Computed values

Q: What does PBEsol+DMFT give for W replacing Ti (W_Ti) in Heusler AlCo2Ti (space group Fm-3m) (x_W = 25%)?
A: The largest lasting moment of a d shell in the paramagnet is 0.456 μB and the largest instantaneous moment of a d shell is 1.585 μB.

Q: What does PBEsol+DMFT give for a (0001)-oriented film of Al3Ti4 (approximately 11 Å thick)?
A: The largest lasting moment of a d shell in the paramagnet is 0.447 μB, the largest instantaneous moment of a d shell is 1.732 μB and the mass enhancement of the quasiparticles is 1.285.